Within r2SCAN meta-GGA, the (100) AgInS2 surface (Fd-3m) is found to have a surface energy per unit area of 0.4 J/m^2.

the (102) KSn2Br5 surface (I4/mcm) was studied in r2SCAN+rVV10, where its surface energy per unit area equals 0.2 J/m^2.

Within r2SCAN meta-GGA, the (010) surface of ThSn2O6 (C2/m) is found to have a surface energy per unit area of 1.2 J/m^2.

Within r2SCAN+rVV10, the (001) RbInSb4 surface (C2) (remark: may be polar) is found to have a surface energy per unit area of 0.4 J/m^2.